First-principles data

We ran DFT (r2SCAN) on a regular Si-Si bond with added F near the interface of nitrided SiO2 on Si(001) (1.2 Å into the Si from interface 1) (remark: one site in one model; not checked against measurements) and found that its passivation reaction energy (negative if exothermic) exchanging atoms with F2 molecules (Fermi level at mid-gap of Si) is -3.46 eV and its passivation reaction energy (negative if exothermic) from HF, releasing 1/2 H2 (Fermi level at mid-gap of Si) is -0.64 eV.